{"compound": "ordered PbSe0.5Te0.5(11-20) surface", "space_group": "#166", "system": "8.9 Å slab", "method": "PET-OMat-S (machine-learned potential)", "surface formation energy [J m⁻²]": 0.21}
{"compound": "cadmium cobalt sulfide (Cd3CoS4)", "space_group": "#38", "method": "PBE", "largest atomic spin magnetic moment [μ_B]": 2.340}
{"compound": "Cs2Na2PBr", "space_group": "#99", "method": "PET-OMat-S (machine-learned potential)", "elastic constant C44 [GPa]": 4.77, "Voigt-Reuss-Hill Poisson ratio ν_VRH": 0.271}
{"compound": "ReAg2Cl6", "space_group": "R-3", "system": "neutral Ag vacancy, 36-atom cell", "method": "r²SCAN+rVV10", "total spin moment per cell [μ_B]": 11, "largest atomic spin magnetic moment [μ_B]": 2.285}
{"compound": "Cs2O", "space_group": "R-3m", "method": "HSE06", "theoretical maximum bandgap in the neighbourhood of the Fermi energy [eV]": 1.370, "theoretical E_LUMO − E_HOMO [eV]": 1.370, "experimental value": "band gap = 2.0 eV (n-type)"}
{"compound": "molybdenum rhenium sulfide (MoReS4)", "system": "neutral V(S) (next to 1 Mo and 2 Re) in a sheet, 36-atom supercell, elemental reference states", "method": "r2SCAN", "remark": "doubtful: it includes the strain energy of another functional's geometry", "defect formation enthalpy ΔHf [eV]": 0.60}
{"compound": "FeSi-type RuSi", "method": "PET-MAD-S 1.6 (machine-learned potential)", "ΔHf [eV/atom]": -0.66, "experimental value": "RuSi (phase not stated): formation enthalpy = -67 kJ/mol (298 K)"}
{"compound": "rutile HfO2(110) surface", "system": "13.5 Å slab", "method": "r2SCAN", "conduction band minimum below the vacuum level [eV]": 3.42, "experimental value": "HfO2 (phase not stated): electron affinity = 2.7 eV"}
{"compound": "CoNiAl2", "space_group": "P4/mmm", "system": "(110) surface, 4.0 Å film", "method": "PBEsol", "vacuum work function [eV]": 4.83}
{"compound": "TaSi3C4", "space_group": "#156", "system": "neutral Ta(Si) (site 1 of 3), 32-atom supercell, elemental reference states", "method": "PET-OMAD-S (machine-learned potential)", "defect formation enthalpy ΔHf [eV]": 2.16}
{"compound": "Ni2AgSn", "space_group": "Fm-3m", "method": "PBEsol", "atomic volume [Å3/atom]": 14.1}
{"compound": "2H-GaSb(10-10) surface", "system": "15.2 Å slab", "method": "PBE", "conduction band minimum below the vacuum level [eV]": 4.06, "experimental value": "GaSb (F-43m): electron affinity = 4.1 eV"}